First-principles data

[MS1] MgCa₂NAs (space group P4/mmm, #123): computed energy band gap = 0.00 eV
[DD-PBE0] CuYOSe (space group P4/nmm, #129), under 2.5 GPa: computed minimum direct band gap = 2.442 eV; vs observed: CuYOSe (P4/nmm) at ambient pressure: optical gap = 2.58 eV (polycrystal, bulk)
[PBEsol] SrCu2SiS3Se (space group P1): static relative permittivity = 12.6
[BLYP] magnesium beryllium oxide MgBe₃O₄ (space group P6₃mc, #186): direction-averaged hole mass m_h (harmonic mean) = 1.569 m_0